When C on O's site next to Fe on Ga's site in β-Ga2O3 (space group C2/m) (charge +1, spin 2, on the Ga site with 6 O at a mean 2.00 Å and the O site with 3 Ga at a mean 1.87 Å, about Cs symmetry, nucleus: Ga with 6 O at 1.93 to 2.08 Å, 3.08 Å from the atom with the most spin, mean of 2 alike) is calculated with HSE06 (remark: may be spin-contaminated; the isotropic part lacks core polarization), the isotropic ⁶⁹Ga hyperfine coupling a is 5.31 MHz and the axial ⁶⁹Ga hyperfine coupling b (A∥ = a + 2b) is 0.83 MHz.
When a defect pair of the nitrogen self-interstitial and a silicon atom occupying a gallium lattice site in wurtzite GaN (space group P63mc) (charge +1, spin 1/2, about Cs symmetry, nucleus: Ga with 4 N at 1.96 Å, 2.9 Å from the atom with the most spin) is calculated with HSE06 (remark: the isotropic part lacks core polarization), the isotropic ⁶⁹Ga hyperfine coupling a is -10.8 MHz and the axial ⁶⁹Ga hyperfine coupling b (A∥ = a + 2b) is 0.78 MHz.
We ran DD-PBE0 on HSE06 geometries on a defect pair of an arsenic monovacancy and a boron atom occupying a gallium lattice site in ZB AsGa (charge 0, spin 1/2, about Cs symmetry, nucleus: Ga with 4 As at 2.45 to 2.49 Å, 3.92 Å from the atom with the most spin, mean of 2 alike) (remark: this charge is never the stable one; the isotropic part lacks core polarization) and found that its isotropic ⁶⁹Ga hyperfine coupling a is 53.9 MHz and its axial ⁶⁹Ga hyperfine coupling b (A∥ = a + 2b) is 1.18 MHz.
When a defect pair of a phosphorus monovacancy and a nitrogen atom occupying a phosphorus lattice site in zincblende GaP (charge 0, spin 1/2, about C1 symmetry, nucleus: Ga with 1 N at 2.03 Å and 3 P at 2.38 to 2.40 Å, 3.39 Å from the atom with the most spin) is calculated with HSE06 (remark: this charge is never the stable one; the isotropic part lacks core polarization), the isotropic ⁶⁹Ga hyperfine coupling a is 89.9 MHz and the axial ⁶⁹Ga hyperfine coupling b (A∥ = a + 2b) is 4.71 MHz.